Calculated properties

Calculations on the Ag_Cu–Cl_Cu defect pair in Cu (copper) in #225 (108-site cell, d_pair = 3.50 Å, site-to-site distance 3.57 Å, 4 host neighbors in common) with r2SCAN yield a d_min(Cl-Cu) of 2.58 Å and a displacement of Cl from the ideal lattice site of 0.08 Å.